| crystal | system | functional | remark | result |
|---|---|---|---|---|
| thermal atomic layer deposition of ruthenium on Ru(0001) from the Ru(C6H6)(tmm) precursor and H2 co-reactant | doses: 10 Pa for 2 s then 100 Pa for 10 s, with 5 s purges, tmm: trimethylenemethane | a mean-field microkinetic model on r2SCAN+rVV10//rev-vdW-DF2 (worse than guessing on published processes) | this model missed its lab check; the model has no sink for the precursor's carbon, so any that stays limits growth; self-limited growth, with solid C favoured | net growth per cycle (GPC) of Ru at 300 °C 2.5 atoms/nm² |
| clean a-Al2O3 | reaction AlCl3(py)* + 3 H* (on O) → Al vacancy holding 3 H + AlCl3(py)(g) (py = pyridine) at a top Al atom (originally bonded to 3 O), periodic surface cell, 1.11 nm² in area | RPBE//r2SCAN+rVV10 | not checked against measurements; one patch of a glass that a learned potential made | etch product desorption energy 0.77 eV |
| one Sb atom on free-standing pristine monolayer 1T-HfS2 | where it lands | r2SCAN+rVV10 | this method missed its lab check | distance from the sheet's mid-plane 3.17 Å |
| adsorbate-free Si(001)-(2×1) strained biaxially by −3.0% in the surface plane | reaction Si2H6(g) → SiH3* + SiH3* (dissociative adsorption; the two halves go to facing atoms of two dimer rows) at whichever two nearby dimer atoms give the lowest path (bare Si and bare Si), slab model with a 2.22 nm² lateral cell | RPBE//r2SCAN+rVV10 | not checked against measurements | E_ads of the unreacted molecule (negative = bound) 0.11 eV; energy of reaction from isolated reactants to product, at the best site identified -1.67 eV |